| crystal | space group | case | functional | out-of-plane strain normal to (0001) [%] |
|---|---|---|---|---|
| hexagonal AgCuAl2O4 | P-6m2 | +1% biaxial strain in the (0001) plane | r²SCAN | -0.286 |
| rhombohedral ordered Mg0.25Hg0.75Se0.25Te0.75 | R3m | +1.6% biaxial strain in the (0001) plane | r²SCAN | -1.306 |